Within HSE06 hybrid DFT, the N–F complex (N_O–F_O) in anatase (titanium dioxide) (charge +1, spin 1/2, about Cs symmetry, nucleus: Ti with 4 O at 1.85 to 1.93 Å, 1 N at 2.00 Å and 1 F at 2.26 Å, 2.0 Å from the atom with the most spin) (remark: this charge is never the stable one) is found to have a p-orbital spin population in the atom's PAW sphere of -0.002 electrons and a d-projected spin magnetization within the atom's PAW sphere of -0.023 electrons.